First-principles data

Q: What does HSE06 hybrid DFT give for the (110) face of BSi2P (I-42d) (5.3-Å-thick slab) (remark: doubtful: the k-mesh, or the interpolation on it, may be too coarse)?
A: The theoretical band gap is 0.00 eV.

Task: estimate the DFT-LDA result for the (100) face of CuAg2Mg (I-4m2) (3.9-Å-thick slab).
Answer: theoretical band gap 0.00 eV

Task: estimate the HSE06 hybrid DFT result for the (001) face of TiPSe (Immm) (12.0-Å-thick slab).
Answer: theoretical band gap 0.00 eV

Experiment gives ZnSe (F-43m) a band gap of 2.7 eV (bulk).
Q: What does B1WC give for ZnSe (P42/mnm)?
A: The theoretical band gap is 2.35 eV.